compound; symmetry; method; result
LiCoP2O7; P1; r2SCAN+U shifted to the HSE06 gap; "index of refraction at 589 nm along a principal axis tilted 49° from a 1.88; refractive index for 589 nm light polarised at an angle of 31° to the b-axis 1.92; index of refraction at 589 nm along a principal axis tilted 43° from a 2.01"
triclinic Sr3MnN4; P1; r2SCAN meta-GGA; "average net Bader charge per Sr atom 1.46 e; average net Bader charge per Mn atom 1.54 e; average net Bader charge per N atom -1.48 e"
hexagonal Pr8CoGa3; P63mc; r2SCAN meta-GGA; "G 14.5 GPa; elastic modulus (E) 39.3 GPa; lateral contraction ratio ν 0.35; density 6.78 g/cm³; bulk modulus 41.8 GPa; A_U 2.4"
Nb5S8; C2/m; r2SCAN+rVV10; magnetic moment per atom 0.0 μB/atom